DFT results

tetragonal YW4O12 in I4/mmm, tetragonal, neutral yttrium self-interstitial (Y_i), 34-atom cell by PBEsol → density of states within about 0.4 eV of the Fermi level 0.245 states/eV per atom
CaY2Ag6 in P6/mmm, neutral Y-on-Ag antisite, 27-atom cell by HSE06 → density of states within about 0.4 eV of the Fermi level 0.525 states/eV per atom
monoclinic HfV3O8 in Cm, monoclinic by PBEsol → density of states within about 0.4 eV of the Fermi level 0.409 states/eV per atom, spin polarisation near the Fermi level 88.98 %, largest spin moment on one atom 0.950 μB
tetragonal PtAu2 in I4/mmm, tetragonal, neutral platinum self-interstitial (Pt_i), 27-atom cell by r2SCAN (remark: doubtful) → density of states within about 0.4 eV of the Fermi level 0.490 states/eV per atom